## clean TiN(100), reaction [C4H7O2]* + MoCl5 → Cl* + [C4H7O2]MoCl4* at a full inhibitor layer of butanoic acid (bound by nPrCOOH → C4H7O2* + ½ H2; 5.6 per nm²), less one molecule per cell,, surface cell area 1.78 nm², p = 10 Pa
transition-state theory on r2SCAN+rVV10 results
remark: not checked against measurements; from a constrained structure, not a true saddle; the adsorbed precursor is ionized, so this holds only at about one per cell; the top lies beyond the product, and no barrier on the way was located; with estimated vibrations
log₁₀ of the Arrhenius prefactor for the surface reaction starting from the adsorbed state, in s⁻¹, at 400 °C: 10.8

## Ru(0001), with a quarter layer of O in hcp hollows (2×2), reaction Hf(NMe2)4 → C8H23HfN4* + H* (by C-H scission, on the surface's metal atoms; Hf(NMe2)4 = tetrakis(dimethylamido)hafnium) at a full inhibitor layer of aniline (bound by aniline → C6H6N* + ½ H2; 4.0 per nm²), less one molecule per cell,, 1.76 nm² cell, gas at 10 Pa
transition-state theory on r2SCAN+rVV10 results
remark: not checked against measurements; with estimated vibrations
kB T² d ln k/dT for the reaction from the adsorbed state at 250 °C: 0.82 eV
log₁₀ of the Arrhenius prefactor for the surface reaction starting from the adsorbed state, in s⁻¹, at 250 °C: 9.7
log10(k/s⁻¹) from the adsorbed state at 250 °C: 1.8
log10 of the backward rate constant (s⁻¹) at 250 °C: 12.2
log10 γ (γ = reaction probability per collision) at 250 °C: -7.0